Computed values

Crystal	System	Method	Remark	Formation energy (charge +2) [eV]
an O vacancy near the interface of amorphous SiO2 on monolayer MoS2	4.1 Å into the amorphous SiO2 from interface 1, at a site bonded to 2 Si, Fermi level at the VBM of monolayer MoS2, against O2 molecules	r²SCAN+rVV10	one site in one model; includes a wider rearrangement of the stack; not checked against measurements	6.79